Task: estimate the r2SCAN meta-GGA result for Ni in the Cu matrix.
Answer: concentration coefficient of the stacking fault energy (SFE) 2.22 mJ/m² per at.%, solute-free stacking fault energy 51.1 mJ/m² and solute misfit volume -1.34 Å³

Task: estimate the r2SCAN meta-GGA result for Al in Cu.
Answer: concentration coefficient of the stacking fault energy (SFE) -4.27 mJ/m² per at.%, solute-free stacking fault energy 51.1 mJ/m² and solute misfit volume 2.64 Å³